Simulation summary

crystal	symmetry	case	method	remark	calculated band gap [eV]
FePt₆Ni	P4/mmm	+2% biaxial strain in the (001) plane, other dimensions held	PBEsol+SOC	-	0.0
CrFeIr₂	Pmmm	+3% biaxial strain in the (001) plane, other dimensions held	GGA-PBEsol	doubtful	0.0